crystal	symmetry	system	functional	remark	result
germanium	No. 227	non-dissociated screw dislocation, Burgers vector 1/2⟨110⟩, line along ⟨110⟩, lowest core structure found, dipole array with cores 20 Å apart	r2SCAN meta-GGA	the same calculation in HSE06 missed its lab check; the cell has little or no gap, so it may not be converged; bands overlap or are partly filled	energy of the highest occupied state above the bulk valence band maximum, for a bulk band gap of 0.34 eV 0.11 eV; lowest unoccupied state above the bulk valence band maximum, for a bulk band gap of 0.34 eV 0.10 eV
cadmium telluride	No. 216	vacancy Frank partial, Burgers vector 1/3⟨111⟩, line along ⟨110⟩, fault plane (111), lowest core structure found, dipole array with cores 22 Å apart	r2SCAN meta-GGA	the same calculation in HSE06 missed its lab check	highest occupied level relative to the bulk VBM, over both cores (bulk band gap 1.17 eV) 0.76 eV; lowest empty electronic level of the two cores, referenced to the bulk Ev (Eg,bulk = 1.17 eV) 1.17 eV
boron phosphide	No. 216	Lomer dislocation, Burgers vector 1/2⟨110⟩, line along ⟨110⟩, glide plane (001), core structure: 5/7 ring, dipole array with cores 15 Å apart	HSE06 on r²SCAN geometries	this method missed its lab check; the crystal between the cell's cores is strongly sheared	highest occupied level relative to the bulk VBM, over both cores (bulk band gap 1.96 eV) 0.29 eV; lowest empty electronic level of the two cores, referenced to the bulk Ev (Eg,bulk = 1.96 eV) 1.24 eV
gallium arsenide	No. 216	Shockley partial of 90° character, Burgers vector 1/6⟨112⟩, line along ⟨110⟩, glide plane (111), core structure: glide set, with the single-period reconstruction, dipole array with cores 20 Å apart	r2SCAN meta-GGA	the same calculation in HSE06 missed its lab check; the cell has little or no gap, so it may not be converged	highest occupied level relative to the bulk VBM, over both cores (bulk band gap 0.96 eV) 0.20 eV; lowest empty electronic level of the two cores, referenced to the bulk Ev (Eg,bulk = 0.96 eV) 0.24 eV
indium nitride	No. 186	edge-type threading dislocation, Burgers vector 1/3⟨11-20⟩, line along [0001], glide plane (1-100), lowest core structure found, dipole array with cores 19 Å apart	HSE06 on r²SCAN geometries	this method missed its lab check; a filled level lies in the conduction band, which a lone core would probably empty	energy of the highest occupied state above the bulk valence band maximum, for a bulk band gap of 0.68 eV 0.83 eV; lowest unoccupied state above the bulk valence band maximum, for a bulk band gap of 0.68 eV 1.06 eV
gallium antimonide	No. 216	vacancy Frank partial, Burgers vector 1/3⟨111⟩, line along ⟨110⟩, fault plane (111), lowest core structure found, dipole array with cores 18 Å apart	HSE06 on r²SCAN geometries	this method missed its lab check	highest occupied level relative to the bulk VBM, over both cores (bulk band gap 0.78 eV) 0.06 eV; lowest empty electronic level of the two cores, referenced to the bulk Ev (Eg,bulk = 0.78 eV) 0.66 eV
indium phosphide	No. 216	non-dissociated screw dislocation, Burgers vector 1/2⟨110⟩, line along ⟨110⟩, core structure: shuffle set, in the middle of a six-membered ring, dipole array with cores 20 Å apart	dielectric-dependent r²SCAN hybrid on r²SCAN geometries	the same calculation in HSE06 missed its lab check	energy of the highest occupied state above the bulk valence band maximum, for a bulk band gap of 1.5 eV 0.16 eV; lowest unoccupied state above the bulk valence band maximum, for a bulk band gap of 1.5 eV 1.28 eV
boron arsenide	No. 216	Shockley partial of 30° character, Burgers vector 1/6⟨112⟩, line along ⟨110⟩, glide plane (111), core structure: shuffle set, without the glide set's core column, dipole array with cores 16 Å apart	HSE06 on r²SCAN geometries	this method missed its lab check	highest occupied level relative to the bulk VBM, over both cores (bulk band gap 1.84 eV) 0.26 eV; lowest empty electronic level of the two cores, referenced to the bulk Ev (Eg,bulk = 1.84 eV) 0.83 eV
aluminum phosphide	No. 216	non-dissociated screw dislocation, Burgers vector 1/2⟨110⟩, line along ⟨110⟩, core structure: glide set, reconstructed with a double period, dipole array with cores 19 Å apart	HSE06 on r²SCAN geometries	this method missed its lab check	energy of the highest occupied state above the bulk valence band maximum, for a bulk band gap of 2.28 eV 0.34 eV; lowest unoccupied state above the bulk valence band maximum, for a bulk band gap of 2.28 eV 2.20 eV
SiC	F-43m	90° Shockley partial, Burgers vector 1/6⟨112⟩, line along ⟨110⟩, glide plane (111), core structure: glide set, with the double-period reconstruction, dipole array with cores 15 Å apart	r2SCAN meta-GGA	the same calculation in HSE06 missed its lab check	highest occupied level relative to the bulk VBM, over both cores (bulk band gap 1.72 eV) 0.52 eV; lowest empty electronic level of the two cores, referenced to the bulk Ev (Eg,bulk = 1.72 eV) 1.78 eV
zinc telluride	No. 216	non-dissociated screw dislocation, Burgers vector 1/2⟨110⟩, line along ⟨110⟩, lowest core structure found, dipole array with cores 21 Å apart	r2SCAN meta-GGA	the same calculation in HSE06 missed its lab check	energy of the highest occupied state above the bulk valence band maximum, for a bulk band gap of 1.8 eV 0.12 eV; lowest unoccupied state above the bulk valence band maximum, for a bulk band gap of 1.8 eV 1.68 eV
aluminum arsenide	No. 216	Shockley partial of 30° character, Burgers vector 1/6⟨112⟩, line along ⟨110⟩, glide plane (111), core structure: glide set, with its core atoms paired along the line, dipole array with cores 19 Å apart	HSE06 on r²SCAN geometries	this method missed its lab check	highest occupied level relative to the bulk VBM, over both cores (bulk band gap 2.09 eV) 0.68 eV; lowest empty electronic level of the two cores, referenced to the bulk Ev (Eg,bulk = 2.09 eV) 1.83 eV
indium arsenide	No. 216	Shockley partial of 30° character, Burgers vector 1/6⟨112⟩, line along ⟨110⟩, glide plane (111), core structure: glide set, with its core atoms paired along the line, dipole array with cores 21 Å apart	r2SCAN meta-GGA	the same calculation in HSE06 missed its lab check; the cell has little or no gap, so it may not be converged; bands overlap or are partly filled	highest occupied level relative to the bulk VBM, over both cores (bulk band gap 0.08 eV) 0.17 eV; lowest empty electronic level of the two cores, referenced to the bulk Ev (Eg,bulk = 0.08 eV) 0.15 eV
zinc sulphide	No. 216	vacancy Frank partial, Burgers vector 1/3⟨111⟩, line along ⟨110⟩, fault plane (111), lowest core structure found, dipole array with cores 19 Å apart	dielectric-dependent r²SCAN hybrid on r²SCAN geometries	the same calculation in HSE06 missed its lab check	highest occupied level relative to the bulk VBM, over both cores (bulk band gap 3.95 eV) 0.93 eV; lowest empty electronic level of the two cores, referenced to the bulk Ev (Eg,bulk = 3.95 eV) 3.65 eV
aluminum antimonide	No. 216	non-dissociated screw dislocation, Burgers vector 1/2⟨110⟩, line along ⟨110⟩, core structure: glide set, reconstructed with a double period, dipole array with cores 21 Å apart	r2SCAN meta-GGA	the same calculation in HSE06 missed its lab check	energy of the highest occupied state above the bulk valence band maximum, for a bulk band gap of 1.52 eV 0.19 eV; lowest unoccupied state above the bulk valence band maximum, for a bulk band gap of 1.52 eV 0.94 eV